Ce1 Li2 Na1 Sb2 (P$\bar{3}$m1) | r²SCAN shifted to the HSE06 gap | n$_{o}$(589 nm): 4.40 | c-axis refractive index at 589 nm: 3.26
As1 La2 S1 (R$\bar{3}$m) | r²SCAN+rVV10 | second-order elastic constant C$_{11}$: 137 GPa | second-order elastic constant C$_{12}$: 42.4 GPa | second-order elastic constant C$_{13}$: 58.6 GPa | second-order elastic constant C$_{33}$: 114 GPa | second-order elastic constant C$_{44}$: 64.1 GPa | second-order elastic constant C$_{14}$: 23.8 GPa
Cr1 F6 Fr2 Rb1 (Fm$\bar{3}$m) | r²SCAN+U | n(Rb 4p) per atom summed over filled states: 6.0 | occupied Rb 4p band center relative to the valence band maximum: -9.24 eV | n(Cr 3d) per atom summed over filled states: 3.9 | occupied Cr 3d band center relative to the valence band maximum: -1.88 eV | n(F 2p) per atom summed over filled states: 5.7 | occupied F 2p band center relative to the valence band maximum: -3.25 eV
SrZnCr2O8 (R-3) | DFT (r2SCAN) | V$_{zz}$(Sr): -0.79 ×10²¹ V/m² | EFG asymmetry parameter η at the Sr site: 0.00 | magnitude of the Sr quadrupole coupling constant: 5.84 MHz | max. NQR freq. (Sr): 0.973 MHz | V$_{zz}$(Zn): -0.61 ×10²¹ V/m² | EFG asymmetry parameter η at the Zn site: 0.00
As1 Ge1 Ir2 Sr1 (I4mm) | DFT (r2SCAN) | calculated E$_{g}$^SOC: 0.00 eV
Be1 F6 In1 Rb1 (P2$_{1}$/m) | DFT (r2SCAN) | V$_{zz}$(Rb): 1.78 ×10²¹ V/m² | EFG asymmetry parameter η at the Rb site: 0.50 | magnitude of the Rb quadrupole coupling constant: 5.74 MHz | max. NQR freq. (Rb): 2.98 MHz | V$_{zz}$(Be): 0.133 ×10²¹ V/m² | EFG asymmetry parameter η at the Be site: 0.72
YScIn (I4mm) | DFT (r2SCAN) | n(Y 4d) per atom summed over filled states: 2.1 | centroid of the occupied Y 4d PDOS (E$_{F}$ = 0): -1.44 eV | n(Sc 3d) per atom summed over filled states: 1.8 | centroid of the occupied Sc 3d PDOS (E$_{F}$ = 0): -1.23 eV | n(In 5s) per atom summed over filled states: 1.2 | centroid of the occupied In 5s PDOS (E$_{F}$ = 0): -5.81 eV
Cl10 Cu3 Rb4 (I4/mmm) | r²SCAN+rVV10 (remark: metallic, and in good metals electrons carry most of the heat) | ratio of bulk modulus to shear modulus: 2.63 | longitudinal sound velocity: 3.86 km/s | transverse speed of sound: 1.94 km/s | Debye-averaged speed of sound: 2.17 km/s | Debye temperature T$_{D}$: 224 K | lower limit of lattice thermal conductivity: 0.52 W/m·K
YScAgIn (F-43m) | DFT (r2SCAN) | electronic DOS at the Fermi energy: 0.62 per eV per atom
TmCuGe (P63/mmc) | DFT (r2SCAN) | G-modulus: 63.0 GPa | elastic modulus (E): 157 GPa | Poisson's ratio (μ): 0.24 | density: 9.25 g/cc | bulk modulus B: 96.3 GPa | universal anisotropic index: 0.40
Al2 Br8 Zn1 (C2/m) | hybrid DFT (HSE06) | calculated bandgap energy: 4.60 eV
Bi1 In1 S2 (P2) | r²SCAN+rVV10 | ⟨ε$_{2}$^inter⟩ (800–2500 nm): 11
Pd3 Sr4 Zn1 (Pmm2) | DFT (r2SCAN) | mean Sr Bader volume: 22.0 Å³ | mean Pd Bader volume: 35.7 Å³ | mean Zn Bader volume: 31.4 Å³
Al1 Au1 Ta2 (I4/mmm) | DFT (r2SCAN) | N(E$_{F}$) including spin-orbit coupling: 0.45 per eV per atom
Ni2 Pu1 Rb2 S4 (C2/m) | DFT (r2SCAN) | ħω_p: 1.07 eV | r.m.s. Fermi speed: 1.68 ×10⁵ m/s | ρ·λ: 81.7 ×10⁻¹⁶ Ω m² | minimum plasma frequency: 0.08 eV | Drude plasma energy (maximum over directions): 1.50 eV | product of bulk resistivity and mean free path (ρ$_{0λ}$) along the optimal axis: 44.0 ×10⁻¹⁶ Ω m²
Rb$_{2}$MoS$_{4}$ (dirubidium tetrathiomolybdate) (Pnma) | r²SCAN+rVV10 | G-modulus: 10.6 GPa | elastic modulus (E): 26.7 GPa | Poisson's ratio (μ): 0.26 | density: 3.18 g/cc | bulk modulus B: 18.9 GPa | universal anisotropic index: 0.24
Mg2 Pd2 Pt1 Sc5 (P4/mbm) | DFT (r2SCAN) | hyperbolic window width: 0.00 eV | ⟨ε$_{2}$^inter⟩ (800–2500 nm): 40
cubic elpasolite cesium sodium yttrium fluoride | hybrid DFT (HSE06) | calculated bandgap energy: 9.30 eV
Co2 Ir1 O9 Sr3 (C2), Ir-193 Mossbauer data | DFT (r2SCAN) | isomeric shift of iridium referred to Ir metal: 0.73 mm/s
F6 N1 O2 Os1 (Cmmm) | r²SCAN+rVV10 shifted to the HSE06 gap | n$_{a}$(589 nm): 1.58 | n (E ∥ b, λ = 589 nm): 1.84 | c-axis refractive index at 589 nm: 1.61
Y3Mg2Pd2CuAl (Amm2) | DFT (r2SCAN) | real permittivity ε′ at 633 nm: -5.8 | imaginary part of the relative permittivity at 633 nm: 18
Zr3NiAl2C (Fd-3m) | DFT (r2SCAN) | volume-specific absorption cross-section σ$_{abs}$/V of a small sphere in H₂O (400–700 nm): 16 μm²/μm³ | volume-specific absorption cross-section σ$_{abs}$/V of a small sphere in H₂O (700–1350 nm): 4.0 μm²/μm³
Sr2AuIn6 (P-3m1) | DFT (r2SCAN) | reflectance at 450 nm: 57 % | reflectance at 550 nm: 64 % | reflectance at 633 nm: 66 % | reflectance at 650 nm: 67 %
ScPt2In (Cmcm) | DFT (r2SCAN) | resistivity–mean free path product along the worst axis: 23.8 ×10⁻¹⁶ Ω m²